First-principles data

Formula; System; Method; Result
4H-carborundum; Be–Ti complex (Be_Si–Ti_Si), 4H polytype, charge 0, spin 1, on the hexagonal site of Si and the quasi-cubic site of Si, about Cs symmetry, nucleus: Be with 4 C at 1.79 to 2.05 Å, part of the defect, 2.04 Å from the atom with the most spin; DD-PBE0 on HSE06 geometries; "isotropic hyperfine coupling constant for ⁹Be 3.89 MHz; axial hyperfine constant (A∥ − a_iso)/2 of the ⁹Be nucleus 0.68 MHz; beryllium-9 nuclear quadrupole coupling constant (NQCC) -1.24 MHz; spin density integrated over the atom's Voronoi cell 0.109 electrons"
beta-gallium sesquioxide; Be–Zr complex (Be_Ga–Zr_Ga), charge +1, spin 1/2, on the Ga site with 4 O at a mean 1.84 Å and the Ga site with 6 O at a mean 2.00 Å, about C1 symmetry, nucleus: Be with 4 O at 1.60 to 1.87 Å, part of the defect, 1.87 Å from the atom with the most spin; HSE06 hybrid DFT; "isotropic hyperfine coupling constant for ⁹Be 2.75 MHz; axial hyperfine constant (A∥ − a_iso)/2 of the ⁹Be nucleus -1.19 MHz; beryllium-9 nuclear quadrupole coupling constant (NQCC) 1.00 MHz; η_Q 0.42; spin density integrated over the atom's Voronoi cell -0.006 electrons; local s-channel spin population (PAW-sphere projection) -0.002 electrons"